Computed values

Q: What does mBEEF give for Ti3WCN3 (P4/mmm)?
A: The density of states within about 0.2 eV of the Fermi energy is 0.439 states/eV per atom.

Q: What does DFT (r2SCAN) give for Ca2CuO2Br (R-3m)?
A: The enthalpy of formation is -2.36 eV atom⁻¹.